Computed values

compound, space group, case, method, remark, result
Rb2Fe2Br7, P1, -, r2SCAN+U+rVV10 shifted to the HSE06 gap, -, "calculated absorption onset relative to the band gap 0.02 eV; direct-transition absorption onset at α = 10 × 10⁴ cm⁻¹ 3.29 eV; linear absorption coefficient (direct transitions, 589 nm) 0.11 per μm; photovoltaic efficiency limit of a 0.5 μm film from direct optical transitions 18.4 %"
AuGa2 on AlGaAs2(001), -, -, r2SCAN with HSE06 band edges, this method failed a lab check: a barrier's change between two contacts on one III–V crystal; this method failed a lab check: a barrier's change between two nitrides or other such compounds on Si or Ge, barrier height ΦBn 1.11 eV; barrier height ΦBp 0.63 eV
monoclinic TbKP₄O₁₂, P2₁, -, r2SCAN, -, refractive index with the optical electric field at polar angle 49° from the z-axis and azimuthal angle 0° from the x-axis 1.618; refractive index with the optical electric field at polar angle 41° from the z-axis and azimuthal angle 180° from the x-axis 1.625
tetragonal Os₂NbLu, P4/mmm, Os-189 Mossbauer data, r2SCAN, -, quadrupolar coupling constant at the Os nucleus 4.11 mm/s; principal component of the electric field gradient at the osmium site 5.77 ×10²¹ V/m²; EFG asymmetry parameter η at the Os site 0.00
rhombohedral CuPtBa₆, R3̄, -, r2SCAN, -, magnetic moment 0.06 Bohr magnetons per atom
Co5NiPt2, Pbam, -, r2SCAN, -, EFG asymmetry parameter η at the Ni site 0.25; principal component of the electric field gradient at the platinum site 0.92 ×10²¹ V/m²; EFG asymmetry parameter η at the Pt site 0.80
Ga2Al2As2O9, Pbam, at 300 K, r2SCAN, -, lattice thermal conductivity (κl) along [100] 5.9 W/(m K); κL along b 6.5 W/(m K)
tetragonal AuPtRhTi, I4̄m2, -, r2SCAN, -, principal component of the electric field gradient at the platinum site 11.4 ×10²¹ V/m²; EFG asymmetry parameter η at the Pt site 0.00; principal component of the electric field gradient at the gold site -18.7 ×10²¹ V/m²; EFG asymmetry parameter η at the Au site 0.00; magnitude of e²qQ/h at the Au site 247 MHz; highest Au NQR frequency 123 MHz
Sr2BiGaO6, I4/m, holes, HSE06 + spin-orbit coupling, -, S at carrier concentration 1e+18 cm⁻³ and T = 300 K 732 μV K⁻¹; S at carrier concentration 1e+19 cm⁻³ and T = 300 K 535 μV K⁻¹; S at carrier concentration 1e+20 cm⁻³ and T = 300 K 343 μV K⁻¹; S at carrier concentration 1e+21 cm⁻³ and T = 300 K 170 μV K⁻¹
rutile-type IrO₂, -, -, r2SCAN, -, principal component of the electric field gradient at the iridium site -13.9 ×10²¹ V/m²; EFG asymmetry parameter η at the Ir site 0.72; magnitude of e²qQ/h at the Ir site 274 MHz; highest Ir NQR frequency 148 MHz
AgCoIO6, C2, -, r2SCAN, -, abs(m_spin) on Ag (SOC) 0.35 Bohr magnetons
orthorhombic Rh₃Ni₃Fe₂, Pmmm, -, r2SCAN + spin-orbit coupling, -, magneto-crystalline anisotropy energy density K_MCA 1.05 MJ/m³; magnetic anisotropy energy (MAE) 0.13 meV per magnetic atom; magnetic anisotropy field HK 2.1 T; hardness parameter κ 0.90; theoretical limit of the magnetic energy product (BH)_max 324 kJ/m³
P42/m PdS(110) on R-3m CuRhO2(10-14), -, -, r2SCAN+rVV10, -, ideal work of separation (W_sep) 0.55 J m-2; interface dipole potential -0.11 eV
orthorhombic Sn₂Y₅Ge₂, Cmce, -, r2SCAN, -, A^U 1.7
rhombohedral Sr₆BiFeB₆O₁₈, R3̄, -, r2SCAN + spin-orbit coupling, -, magneto-crystalline anisotropy energy density K_MCA 0.026 MJ/m³; magnetic anisotropy energy (MAE) 0.064 meV per magnetic atom
tetragonal SnInSc₆, P4/mmm, -, PBEsol, -, 300 K current-weighted mean free path of conduction electrons 5.6 nm; net majority-spin polarisation of the electric current -50 %
monoclinic Ta₂Ca₂O₇, C2/m, "tantalum-site nickel, defect formation energy minimized over growth conditions", r2SCAN with HSE06 band edges, further charges may be stable, "defect formation energy ΔHD,q (q = +2, EF = EV) 1.22 eV"
orthorhombic Y₄C₂Bi, Cmcm, -, r2SCAN, -, E_hull 4 meV/atom; cohesion energy 5.49 eV per atom; DOS at EF 0.18 per eV per atom; bare Sommerfeld coefficient 3.01 mJ/(mol K²); crystal density 6.32 g/cm³; SOC-corrected formation energy -0.624 eV per atom
monoclinic Na₆Ge₂S₇, C2/c, hole-type charge carriers, HSE06 + spin-orbit coupling, "The holes are so heavy that they may hop rather than move in bands, which the calculation assumes", S at carrier concentration 1e+21 cm⁻³ and T = 300 K 134 μV K⁻¹
orthorhombic SnMgN₂, -, nitrogen on the tin site, r2SCAN with HSE06 band edges, -, number of unpaired spins in charge state +2 1; number of unpaired spins in charge state -1 0.00
Ca2IrAl3, R-3m, -, r2SCAN, -, magnitude of e²qQ/h at the Ir site 18.1 MHz; highest Ir NQR frequency 9.07 MHz
triclinic NbAgS₄, P1, -, r2SCAN shifted to the HSE06 gap, -, "linear absorption coefficient (direct transitions, 589 nm) 11 per μm"
tetragonal In₂CuPS₂, I4̄m2, hole-type charge carriers, HSE06 + spin-orbit coupling, -, highest power factor normalised by the relaxation time at 300 K with a Seebeck coefficient of magnitude no less than 100 microvolts per K 14 ×10¹⁰ W/(m K² s)
WCoNi2, I-4m2, -, r2SCAN + spin-orbit coupling, -, magneto-crystalline anisotropy energy density K_MCA -5.20 MJ/m³; magnetic anisotropy energy (MAE) -1.5 meV per magnetic atom
CaBe2Ge2-type Pt₂SrAs₂, -, -, r2SCAN, -, lowest bulk plasmon energy 14.99 eV
triclinic C₃₆H₁₆N₄O₂, P1̄, -, r2SCAN+rVV10 shifted to the HSE06 gap, -, direct-transition absorption onset at α = 10 × 10⁴ cm⁻¹ 1.34 eV
cubic FeAgCs₂Cl₆, -, -, r2SCAN + spin-orbit coupling, -, magneto-crystalline anisotropy energy density K_MCA -0.029 MJ/m³; magnetic anisotropy energy (MAE) -0.048 meV per magnetic atom
orthorhombic PbRaSi₂O₆, Cmcm, at T = 300 K, r2SCAN, -, Λ_median of heat-carrying phonons 3.2 nm; τ_median of heat-conducting phonons 2.3 ps
monoclinic CHN₅O₃, Cc, -, r2SCAN+rVV10, -, "single-axis rms displacement u_rms (C, 0 K) 0.061 Å; single-axis rms displacement u_rms (H, 0 K) 0.131 Å; single-axis rms displacement u_rms (N, 0 K) 0.063 Å; single-axis rms displacement u_rms (O, 0 K) 0.075 Å"
"iron-zirconium-molybdenum-boron metallic glass (58 at.% Fe, 11 at.% Zr, 5 at.% Mo and 26 at.% B)", -, -, r2SCAN, a learned potential made the glass; the density missed its lab check, mean coordination by solid-angle shells 11.560; mean bond length by solid-angle shells 2.518 Å
KCuVCl5, C2/c, -, HSE06, -, calculated VBM–CBM gap 1.69 eV
orthorhombic AuPd₂F₁₁, Ibam, Au-197 Mossbauer data, r2SCAN+rVV10, -, quadrupole splitting (QS) at the Au site -2.97 mm/s; principal component of the electric field gradient at the gold site -27.2 ×10²¹ V/m²; EFG asymmetry parameter η at the Au site 0.44